{"formula": "Cu3Ni2", "sg": "R-3m, #166", "case": "uniaxial strain ε = +1% along [0001]", "xc": "PBEsol", "density of states within about 0.2 eV of the Fermi level [states/eV per atom]": 0.684, "spin polarisation near the Fermi level [%]": -12.63, "energy relative to the unstrained cell [meV/atom]": 1.027, "uniaxial stress, positive in tension [GPa]": 2.840}